Q: What does DFT-PBEsol give for tetragonal Al$_{2}$Mg$_{6}$La (No. 123)?
A: The electronic density of states near the Fermi level (within about 0.2 eV) is 0.412 states/eV per atom.

Task: estimate the PET-OMAD-S (machine-learned potential) result for Cs2ZnGeCl6 (Fm-3m).
Answer: G$_{H}$ 17.38 GPa, Young's modulus (Voigt–Reuss–Hill average) 44.60 GPa, Poisson's ratio (Hill) 0.283, polycrystalline longitudinal sound velocity 3.840 km/s, transverse sound velocity v$_{t}$ of the polycrystalline aggregate 2.113 km/s and Debye temperature Θ$_{D}$ from the average sound velocity 235.8 K

Q: What does DFT-PBEsol give for monoclinic Al$_{3}$InZn (No. 8)?
A: The K$_{0}$ is 63 GPa.

Q: What does DFT-r2SCAN give for orthorhombic Si$_{3}$N$_{2}$O$_{3}$ (No. 63) (remark: doubtful: it relaxed to a cell whose proportions differ from the given one's by over 8%)?
A: The formation energy per atom is -1.92 eV atom⁻¹.